{"formula": "a shorted capacitor of polar (Pca21) Hf0.5Zr0.5O2 (001) between O-ended IrO2(100) electrodes", "case": "8 cation planes thick, ordered alloy, rutile IrO2 strained to fit the film, abrupt single-domain model, polarization counted from cubic fluorite, with 1 O removed for each outermost cation at its top interface, polarized away from the top interface", "xc": "RPBE on r²SCAN+rVV10 geometries", "remark": "not checked against measurements; an electrode reconstructed; the reference film became distorted at an interface; includes any change in the interface's reconstruction", "ΔE vs. stoichiometric interface (ref. O₂, 0 K, no correction) [eV per O removed]": 2.42}
{"formula": "orthorhombic (Pca2_1) ZrO₂(001) ferroelectric capacitor with Mo(110) electrodes at zero bias", "case": "8 cation planes thick, bcc Mo strained to fit the film, abrupt single-domain model, polarization counted from cubic fluorite, with 1 O removed for each outermost cation at its top interface, polarized away from the top interface", "xc": "LDA on r²SCAN+rVV10 geometries", "remark": "not checked against measurements; an energy is sensitive to the k-mesh; includes any change in the interface's reconstruction", "ΔE vs. stoichiometric interface (ref. O₂, 0 K, no correction) [eV per O removed]": 4.77}